Calculated properties

HSE06 (partly with r2SCAN force constants) + T-matrix and Boltzmann transport predicts that Li on Ga's site in ZnInGaO4 (space group R3m) (ordered model, charge -2, no free-carrier scattering, 1e20 defects/cm³, 300 K, relaxation-time approximation) (remark: the same calculation in r2SCAN missed its lab check on dopants that give free carriers; the defect's scattering is probably a little low; the real, disordered material conducts heat much less well) has a phonon mean free path (below which 50% of the heat is carried) of 170 nm.
PBEsol on r2SCAN geometries predicts that a primary knock-on boron atom in BN (boron nitride) (h-BN structure, bonded to 3 N, 192-atom cell, 0 K, r2SCAN+rVV10 lattice parameters, PKA direction [-0.46 -0.54 1 -0.4] in four-index notation, 46° off-bond, 1.0 Å impact parameter on the N atom 1.0 Å ahead, individual trajectory, recoil energy 24.8 eV) (remark: not checked against measurements) has a potential energy over the perfect crystal's (at the trajectory's highest frame) of 19.72 eV.